With HSE, we obtain for neutral F in an interstitial position in MgZnO2 [P4/mmm, No. 123] (32-atom simulation cell) a theoretical HOMO-LUMO energy gap ΔE_HL of 2.652 eV, a total magnetic moment per cell of 1 μB and a maximum site-projected spin moment of 0.657 μB.